{"formula": "Mo7Ru", "sg": "Im-3m", "xc": "DFT-HSE06", "Poisson's ratio (Voigt–Reuss–Hill average)": 0.314, "longitudinal sound velocity vl (polycrystalline) [km s⁻¹]": 6.601, "vt (polycrystal) [km s⁻¹]": 3.440, "ΘD (elastic) [K]": 463.1}